DFT results

We ran DFT-PBEsol on Ni transport along the Σ9 (221) symmetric [1-10]-tilt grain boundary in face-centered cubic Cu (remark: the same calculation in r2SCAN missed its lab check) and found that its diffusion barrier of the Ni_CuV_Cu pair along [1-10] is 0.47 eV, its diffusion barrier of the Ni_CuV_Cu pair along [11-4] is 0.47 eV, its migration energy of the Ni interstitial or interstitialcy along [1-10] is 0.40 eV and its migration energy of the Ni interstitial or interstitialcy along [11-4] is 0.52 eV.